| formula | symmetry | case | functional | remark | result |
|---|---|---|---|---|---|
| (2×1)-reconstructed Si0.5Ge0.5(100) surface with each dimer atom terminated by one hydrogen atom | - | etch step (*Ge)2(*GeH)SiF + HF(g) → (*Ge)(*GeH)SiF2 + *GeH (HF breaking the Si-Ge back bond), Si site with initial bond lengths Si-F 1.61 Å and Si-Ge 2.38, 2.39, 2.45 Å, breaking the 2.39 Å bond, 1.22 nm² cell | r2SCAN+rVV10 | not checked against measurements; one random arrangement of the alloy | adsorption energy before reaction (negative if bound) -0.38 eV; reaction energy (from the separated reactants to the product) -0.84 eV |
| La3Pt4 | R-3 | r2SCAN structure | DFT-r2SCAN | - | product ρλ of resistivity and mean free path (constant mean free path, along a) 37.7 ×10⁻¹⁶ Ω m²; product ρλ of resistivity and mean free path (constant mean free path, along c) 20.9 ×10⁻¹⁶ Ω m²; product ρλ of resistivity and mean free path (constant mean free path, from the conductivity's mean over directions) 29.7 ×10⁻¹⁶ Ω m² |
| splitting of chemisorbed CH3OH into adsorbed CH3O and a hydrogen adatom on Si-terminated TaSi2(10-12) | - | - | rev-vdW-DF2 | this method missed its lab check; the surface itself rearranges | activation barrier from the adsorbed reactant 0.49 eV; energy of the transition state relative to the gas-phase reactant -0.10 eV |
| zinc-blende AlP | - | Mo substitutional on Al (Mo_Al) | DFT-r2SCAN | - | distance from the Mo atom to its nearest neighbour, P (charge +1) 2.39 Å; displacement of the Mo atom from the lattice site (charge +1) 0.06 Å |